{"formula": "Ti2NiIr", "sg": "Fm-3m", "case": "(100) surface plane, outermost layer half a plane of Ti, subsurface NiIr", "xc": "r²SCAN", "surface energy [J/m2]": 2.57}
{"formula": "zinc-blende BN", "case": "O incorporated on the N sublattice complexed with H in an interstitial position", "xc": "r²SCAN", "transition level above valence band (+2/0) [eV]": 1.92}
{"formula": "BaS2", "sg": "C2/c", "case": "neutral Ba vacancy defect, Ba-rich", "xc": "r2SCAN+rVV10", "formation energy [eV]": 7.02}
{"formula": "ZnxFe1−xCr2O4 (x = 0.75)", "sg": "Fd-3m", "case": "configurationally random alloy", "xc": "r2SCAN+U", "mean nearest neighbour distances (Zn–O) [Å]": 1.97, "mean nearest neighbour distances (Fe–O) [Å]": 2.00}